DFT (PBEsol) predicts that tetragonal Ba2NbS2Se2 in I4/mmm, no. 139 has an incompressibility of 64 GPa. DFT (PBEsol) predicts that BaScAl in P4/nmm has an incompressibility of 30 GPa. DFT (PBEsol) predicts that trigonal MgYNi2P2 in P-3m1, no. 164 has an incompressibility of 106 GPa. DFT (PBEsol) gives Ca2AuBi in Fm-3m an incompressibility of 48 GPa. HSE06 hybrid DFT predicts that CaPtMnSi2 in I-4m2 has an incompressibility of 103 GPa. PET-MAD-S 1.6 (machine-learned potential) gives monoclinic PbSn2ZnS4 in Cm, no. 8 an incompressibility of 25 GPa. DFT (PBEsol) gives hexagonal W5MoN6 in P-6m2, no. 187 an incompressibility of 396 GPa. PET-OMat-S (machine-learned potential) predicts that tetragonal YRuRh2C in P4/mmm, no. 123 has an incompressibility of 201 GPa. HSE06 hybrid DFT predicts that cubic Zr3AlC in Pm-3m, no. 221 has an incompressibility of 147 GPa. DFT (PBEsol) gives Zn2Ge2P3As in C2 an incompressibility of 79 GPa. CAM-B3LYP gives hexagonal NaAlSbH in P6_3mc, no. 186 an incompressibility of 30 GPa. r2SCAN meta-GGA predicts that monoclinic In2GaBi3 in Cm, no. 8 has an incompressibility of 47 GPa. PET-MAD-S 1.6 (machine-learned potential) predicts that rhombohedral Ag2MgSnCl6 in R3, no. 146 has an incompressibility of 39 GPa. SevenNet-0 (machine-learned potential) gives rhombohedral Cd2Zn3Se4Te in R3m, no. 160 an incompressibility of 48 GPa. DFT (PBEsol) predicts that tetragonal SrBa3S4 in P4/mmm, no. 123 has an incompressibility of 48 GPa. HISS predicts that orthorhombic Ca2RhNiZn in Imm2, no. 44 has an incompressibility of 68 GPa. DFT (PBEsol) predicts that tetragonal ZnAl2SnN4 in I-4, no. 82 has an incompressibility of 176 GPa. PET-OMAD-S (machine-learned potential) gives Rb2SnCd2Te4 in C2/m an incompressibility of 20 GPa. PET-MAD-S 1.6 (machine-learned potential) gives monoclinic Li2CdSiS3Te in Cm, no. 8 an incompressibility of 40 GPa. DFT (PBEsol) predicts that cubic Ta3Cu in Pm-3n, no. 223 has an incompressibility of 204 GPa. MACE-MPA-0 (machine-learned potential) predicts that monoclinic K3BAsP in Cc, no. 9 has an incompressibility of 19 GPa. DFT (PBEsol) predicts that tetragonal Sc6Co4NiPd in I4/mmm, no. 139 has an incompressibility of 106 GPa. MEAM (force field) gives tetragonal MnNi4 in I4/m, no. 87 an incompressibility of 184 GPa. GFN1-xTB (tight binding) predicts that PbSi5C6 in C222 has an incompressibility of 189 GPa. N12 gives Be2Zn in Fd-3m an incompressibility of 122 GPa. DFT (PBEsol) gives hexagonal ZrCuAl in P6_3/mmc, no. 194 an incompressibility of 126 GPa. DFT (PBEsol) predicts that tetragonal GdAgO in P4/nmm, no. 129 has an incompressibility of 74 GPa. PET-OMAD-S (machine-learned potential) predicts that tetragonal Y2Sc2CAs2 in I4/mmm, no. 139 has an incompressibility of 90 GPa. PET-OMAD-S (machine-learned potential) gives CuScO2 in C2/m an incompressibility of 143 GPa. DFT (PBEsol) predicts that hexagonal HfSiC2 in P6_3mc, no. 186 has an incompressibility of 174 GPa. DFT (PBEsol) gives MgThN2 in Pmmn an incompressibility of 104 GPa. DFT (PBEsol) predicts that orthorhombic LaInSiSn in Pmmm, no. 47 has an incompressibility of 69 GPa.